Computed values

surface reaction SiCl3* → SiCl2* + Cl* on the Si-terminated PtSi(011) surface (axes b < a < c) by optB88-vdW//rev-vdW-DF2 (remark: the same calculation in rev-vdW-DF2 missed its lab check) → activation barrier relative to the adsorbed reactant 0.41 eV